Relaxed structures from a DFT study of the reaction O-Hf(NEtMe)3* + AcOH → O-Hf(NEtMe)2(OAc)* + HNEtMe (co-reactant's ligand exchange; following O-H* + Hf(NEtMe)4 → O-Hf(NEtMe)3* + HNEtMe; the grafted Hf is bonded to one O and one OH of the surface) on α-cristobalite SiO2(101) with 4.9 single silanols per nm²

They can include metastable forms and reference structures, such as a clean host or a free molecule. Learned potentials proposed many of the starting structures, and made any amorphous part.

A slab (C8H34HfN2O66Si32), relaxed in r2SCAN+rVV10 with the first 40 atoms held:
143
Lattice="12.8567 0 0 -2.0524 12.6918 0 0 0 30" pbc="T T F"
H 7.08 2.814 6
H 3.353 5.987 6
H -0.375 9.16 6
H 8.755 12.333 6
H 1.73 0.184 6.474
H 10.859 3.357 6.474
H 7.132 6.53 6.474
H 3.405 9.703 6.474
O 5.86 1.102 7.332
O 2.133 4.275 7.332
O 11.262 7.448 7.332
O 7.535 10.621 7.332
Si 6.589 2.542 7.355
Si 2.862 5.715 7.355
Si -0.866 8.888 7.355
Si 8.264 12.061 7.355
Si 2.254 0.295 7.843
O 9.267 0.518 7.774
Si 11.383 3.467 7.843
O 5.539 3.691 7.774
Si 7.656 6.64 7.843
O 1.812 6.864 7.774
Si 3.929 9.813 7.843
O 10.941 10.037 7.774
O 0 2.816 7.898
O 9.129 5.989 7.898
O 5.402 9.162 7.898
O 1.675 12.335 7.898
Si 5.232 0.017 8.345
O 2.383 1.84 8.29
Si 1.505 3.19 8.345
O 11.512 5.013 8.29
Si 10.634 6.363 8.345
O 7.785 8.186 8.29
Si 6.907 9.536 8.345
O 4.058 11.358 8.29
O 7.806 2.577 8.414
O 4.078 5.75 8.414
O 0.351 8.923 8.414
O 9.481 12.096 8.414
Si 1.651 8.063 8.849
Si 9.106 1.718 8.855
O 10.406 2.676 8.865
Si 5.379 4.893 8.852
O 6.68 5.85 8.862
O 2.951 9.022 8.863
Si 10.782 11.237 8.856
O -0.776 12.196 8.862
O 5.206 0.663 9.825
O 1.508 3.849 9.812
O 10.65 7.002 9.826
O 6.933 10.197 9.815
O 1.468 7.451 10.33
O 8.93 1.143 10.36
O 5.206 4.323 10.354
O 10.607 10.663 10.357
O 0.058 2.195 11.248
Si 0.825 3.622 11.248
O 5.446 8.551 11.201
Si 6.249 9.955 11.249
Si 4.548 0.47 11.288
O 9.181 5.37 11.267
Si 9.974 6.783 11.269
O 1.691 11.761 11.317
O 3.576 1.711 11.642
O -0.209 4.824 11.566
O 8.965 8.002 11.589
O 5.235 11.165 11.593
Si 9.398 1.367 11.897
Si 5.666 4.572 11.888
Si 1.934 7.704 11.86
Si 11.079 10.883 11.896
O 3.407 7.104 12.14
O 10.869 0.774 12.177
O 7.124 3.947 12.182
O 5.807 6.147 12.221
O 2.047 9.276 12.171
O -0.32 10.265 12.178
O 9.495 2.936 12.258
Si 4.951 7.508 12.346
O -1.668 12.455 12.25
O 5.761 0.487 12.363
Si 12.424 1.145 12.391
O 1.986 3.69 12.364
Si 8.675 4.318 12.397
O 11.129 6.809 12.404
O 7.4 9.972 12.386
Si 1.237 10.656 12.429
Si -0.401 5.939 12.729
Si 8.732 9.122 12.739
Si 5.003 12.301 12.717
O 8.341 0.579 12.849
Si 3.311 2.855 12.769
O 4.59 3.847 12.848
O 0.878 6.923 12.81
O 9.998 10.119 12.835
O 5.2 8.21 13.798
O -0.176 1.819 13.853
O 8.922 4.97 13.872
O 1.583 11.197 13.888
O -0.737 5.209 14.148
H 6.112 8.174 14.123
O 4.661 11.542 14.148
H 0.74 1.802 14.172
O 2.928 2.234 14.21
H 9.841 4.96 14.175
O 8.367 8.401 14.155
H 4.97 10.626 14.231
H -0.32 4.357 14.32
H 8.792 7.56 14.354
H 3.667 1.796 14.684
H 1.448 8.642 14.831
O 5.003 0.946 15.206
H -0.228 12.353 15.267
Hf 2.61 11.471 15.572
H 7.191 2.575 15.665
H 3.534 7.724 15.903
C 1.488 8.377 15.89
H 1.113 7.356 15.98
C 5.828 1.057 16.187
H 5.481 8.997 16.314
N 3.515 9.781 16.28
H 5.726 3.165 16.426
C 2.907 8.464 16.423
H 0.811 9.04 16.431
C -0.268 12.206 16.351
C 6.471 2.371 16.462
H -1.052 11.452 16.533
H 0.421 1.168 16.627
H 5.355 10.726 16.711
H 2.125 1.601 16.833
C 4.865 9.758 16.817
N 1.016 11.674 16.79
O 6.073 0.02 16.853
C 1.38 0.824 17.021
H 6.985 2.359 17.419
H 2.914 8.178 17.488
H 4.864 9.507 17.888
H 1.27 0.709 18.1
C 1.01 11.238 18.175
H 0.167 10.557 18.37
H 1.936 10.707 18.403
H 0.928 12.074 18.88

A slab (C8H34HfN2O66Si32), relaxed in r2SCAN+rVV10 with the first 40 atoms held:
143
Lattice="12.8567 0 0 -2.0524 12.6918 0 0 0 30" pbc="T T F"
H 7.08 2.814 6
H 3.353 5.987 6
H -0.375 9.16 6
H 8.755 12.333 6
H 1.73 0.184 6.474
H 10.859 3.357 6.474
H 7.132 6.53 6.474
H 3.405 9.703 6.474
O 5.86 1.102 7.332
O 2.133 4.275 7.332
O 11.262 7.448 7.332
O 7.535 10.621 7.332
Si 6.589 2.542 7.355
Si 2.862 5.715 7.355
Si -0.866 8.888 7.355
Si 8.264 12.061 7.355
Si 2.254 0.295 7.843
O 9.267 0.518 7.774
Si 11.383 3.467 7.843
O 5.539 3.691 7.774
Si 7.656 6.64 7.843
O 1.812 6.864 7.774
Si 3.929 9.813 7.843
O 10.941 10.037 7.774
O 0 2.816 7.898
O 9.129 5.989 7.898
O 5.402 9.162 7.898
O 1.675 12.335 7.898
Si 5.232 0.017 8.345
O 2.383 1.84 8.29
Si 1.505 3.19 8.345
O 11.512 5.013 8.29
Si 10.634 6.363 8.345
O 7.785 8.186 8.29
Si 6.907 9.536 8.345
O 4.058 11.358 8.29
O 7.806 2.577 8.414
O 4.078 5.75 8.414
O 0.351 8.923 8.414
O 9.481 12.096 8.414
Si 9.101 1.721 8.842
O 10.407 2.671 8.866
Si 5.379 4.892 8.851
O 6.68 5.851 8.863
Si 1.651 8.067 8.861
O 2.957 9.016 8.862
Si 10.782 11.24 8.855
O -0.774 12.195 8.863
O 5.307 0.681 9.797
O 10.65 6.984 9.833
O 6.871 10.178 9.834
O 1.548 3.779 9.853
O 8.858 1.135 10.327
O 5.208 4.307 10.345
O 1.457 7.526 10.372
O 10.588 10.69 10.363
O 1.791 11.655 11.134
Si 4.558 0.411 11.19
O 0.01 2.162 11.245
Si 0.892 3.524 11.306
O 9.183 5.321 11.257
Si 9.987 6.73 11.276
O 5.502 8.471 11.283
Si 6.248 9.906 11.297
O 3.524 1.614 11.445
O -0.073 4.78 11.635
O 8.98 7.943 11.621
O 5.19 11.065 11.725
Si 9.363 1.329 11.846
Si 5.643 4.487 11.891
Si 1.919 7.747 11.916
Si 11.082 10.882 11.897
O 10.818 0.674 12.034
O -0.293 10.306 12.116
O 9.503 2.887 12.248
O 7.123 3.895 12.181
O 3.383 7.109 12.155
O 5.724 0.494 12.326
O 5.732 6.044 12.304
O 2.045 9.302 12.314
O -1.709 12.443 12.329
Si 12.337 1.112 12.359
Si 8.676 4.269 12.387
O 11.147 6.721 12.401
Si 4.934 7.444 12.414
O 7.447 9.955 12.381
Si 1.258 10.72 12.374
O 2.002 3.426 12.484
Si 8.759 9.086 12.748
Si 4.96 12.298 12.738
O 8.312 0.559 12.811
Si 3.368 2.574 12.756
O 4.602 3.656 12.802
Si -0.359 5.902 12.764
O 10.041 10.065 12.836
O 0.865 6.951 12.857
O 1.536 11.534 13.71
O 12.439 1.845 13.814
O 8.923 4.915 13.866
O 5.147 8.111 13.883
O 3.386 1.684 14.068
H 9.846 4.919 14.159
O -0.699 5.166 14.181
H 6.061 8.178 14.188
O 8.403 8.391 14.18
H -0.349 4.274 14.29
O 4.564 11.827 14.26
H 8.798 7.532 14.362
H 4.377 10.895 14.444
H 0.177 1.442 14.457
H 5.634 2.501 14.471
H -0.577 12.663 14.67
H 7.698 1.442 14.868
Hf 4.256 0.115 15.113
H 4.776 4.668 15.237
N 5.724 2.01 15.36
H 10.758 10.879 15.404
H -0.416 10.339 15.524
C 7.16 1.912 15.686
C -0.665 12.469 15.743
H 7.596 2.899 15.859
C -1.154 11.035 15.928
O 2.859 10.707 15.974
H 0.63 0.472 16.154
C 5.228 4.341 16.175
H 6.286 4.608 16.155
H 3.953 2.622 16.33
N 2.672 0.064 16.367
C 5.021 2.848 16.377
H 7.272 1.301 16.578
H 4.758 4.899 16.986
H -1.31 10.799 16.982
C 3.384 11.29 16.956
O 3.361 12.569 16.988
H 5.385 2.52 17.352
C 2.605 0.045 17.812
H 3.819 9.477 17.997
H 5.131 10.675 17.974
C 4.051 10.537 18.061
H 3.48 0.529 18.244
H 1.711 0.581 18.162
H 0.502 11.718 18.224
H 3.749 10.945 19.025
